First-principles data

TaMnRu2 [Fm-3m]; r²SCAN; volume 14.8 Å³ per atom
Mn1 Nd1 O3 [Pnma]; r²SCAN (remark: 4f levels left out); calculated band gap 0.00 eV